Computed values

Calculations on Bi2Al2Cr2O9 (Pbam) with r2SCAN yield a magnetic moment of 0.0 μB/atom.

Calculations on W<sub>5</sub>Ta<sub>5</sub>Ge<sub>2</sub>C<sub>8</sub> (R3m) with r2SCAN yield a magnetic moment of 0.0 μB/atom.

Calculations on Os<sub>4</sub>WTa<sub>3</sub>B<sub>2</sub> (P4/mbm) with PBE yield a magnetic moment of 0.0 μB/atom.

Calculations on CaLi<sub>2</sub>Ge (Pnma) with HSE06 yield a magnetic moment of 0.0 μB/atom.

With r2SCAN, we obtain for NiBa<sub>3</sub>O<sub>5</sub> (I4/mcm) a magnetic moment of 0.4 μB/atom.

Calculations on AuCu<sub>4</sub>Tb (F-43m) with r2SCAN (remark: 4f moments left out) yield a magnetic moment of 0.0 μB/atom.

With PBE, we obtain for Lu<sub>3</sub>Se<sub>2</sub>SI<sub>3</sub> (Pmmn) a magnetic moment of 0.0 μB/atom.

Calculations on Mn<sub>2</sub>Mg<sub>5</sub>O<sub>8</sub> (Immm) with PBE+U yield a magnetic moment of 0.0 μB/atom.